First-principles data

hybrid DFT (HSE06) predicts that Ti₃Al₅ (No. 25) (remark: doubtful: it includes the strain energy of another functional's geometry) has a formation energy of -0.3 eV/atom.